Computed values

* HCl adsorbed on the amorphous InGaZnO₄ surface carrying 6.9 OH per square nanometre, coverage 0.86 per nm², reacted: split into Cl (on In) and H (on O), 1 Cl-H bond opened: ωB97M-V//r2SCAN+rVV10 (remark: not checked against measurements; one small patch, and a learned potential made the glass; the surface is metastable, as it has a lower form; other products may be lower) E_ads for reactive adsorption from the gas phase (negative if exothermic) -1.56 eV